crystal; symmetry; system; experiment; functional; remark; result
PdNbSi; Pnma; (010) in-plane biaxial strain of -1.2%; -; HSE06; -; "elastic strain energy 3.017 meV atom⁻¹; ⟨σ_∥⟩ (tension positive) -2.958 GPa"
MoWFe2S8; Imm2; -; -; OFR2; doubtful: it includes the strain energy of another functional's geometry; heat of formation -0.67 eV per atom
Pb7S5Se2; C2/m; -; -; HSE03+SOC; -; calculated minimum direct band gap 0.201 eV
Ti2SSeTe2; R3m; -; -; r2SCAN; doubtful: it includes the strain energy of another functional's geometry; heat of formation -1.01 eV per atom
TiWSr2O6; C2/m; [100] axis strained uniaxially by -1.6%; -; SevenNet-l3i5 (machine-learned potential); -; "elastic strain energy 1.676 meV atom⁻¹; tension-positive uniaxial stress -1.970 GPa"
Bi2O3; P-421c; -; band gap 2.58 eV (β, tetragonal); HSE06; -; "calculated minimum direct band gap 2.635 eV; median of the energy distribution of optical transitions 6.750 eV"
BaLi2AsP; I4mm; -; -; WC; doubtful: the gap is so narrow that the bands may be crossed or inverted; calculated minimum direct band gap 0.358 eV
In2O3; Cmc21; (001) in-plane biaxial strain of -3%; unstrained In2O3 (bixbyite, Ia-3): band gap 2.9 eV (direct); evGW0@r2SCAN; -; calculated minimum direct band gap 3.012 eV